Calculated properties

| compound | space group | system | functional | remark | substitutional energy [eV] |
|---|---|---|---|---|---|
| InAgSe2 | #166 | Cd substitutional on In, 1/7 substitution | AM05 | doubtful: it includes the strain energy of another functional's geometry | 0.5 |
| RuSeTe | #14 | Bi substitutional on Te, 1/8 substitution | BEEF-vdW | doubtful: it includes the strain energy of another functional's geometry | 0.9 |
| Hf4CN | #109 | P substitutional on N, 1/6 substitution | MACE-MPA-0 (machine-learned potential) | - | 2.4 |
| Zn2PtBa2 | #12 | Au substitutional on Pt, 1/6 substitution | LDA | doubtful: it includes the strain energy of another functional's geometry | 0.4 |